Na2NbSbO6 (space group #148), R-3 configuration, 100% heteroatomic pairs
functional: DFT (PBE)
electron band mass: 0.62 mₑ

ordered PbZr0.5Ti0.5O3 (space group #38)
functional: RPBE
remark: doubtful
electron band mass: 1.04 mₑ

MgTaNbO6 (space group #113)
functional: r2SCAN meta-GGA
electron band mass: 2.06 mₑ

In2AlN3 (space group #164), +2.4% strain along [11-20], no Poisson relaxation
functional: DFT (PBEsol)
electron band mass: 0.12 mₑ

Ag2PbSnSe4 (space group #82), applied [110]–[001] shear of +1.12%
functional: DFT (PBE)
remark: doubtful
electron band mass: 0.41 mₑ

CuMnO2 (space group #2), at p = 3 GPa
functional: r2SCAN meta-GGA
electron band mass: 0.98 mₑ

AgTlGe2O6 (space group R-3)
functional: DFT (PBEsol)
electron band mass: 0.29 mₑ

NaNbWO6 (space group #146)
functional: DFT (PBE)
electron band mass: 1.00 mₑ